Computed values

DFT-r2SCAN predicts that GaNi<sub>7</sub>As<sub>2</sub> (I4/mmm, No. 139) (+2% biaxial strain in the (001) plane, other dimensions held) has a near-Fermi-level density of states (DOS, window half-width ≈ 0.2 eV) of 0.496 states/eV per atom, an E(ε) − E(0) of 10.70 meV atom⁻¹ and a mean in-plane normal stress in the tension-positive convention of 6.792 GPa.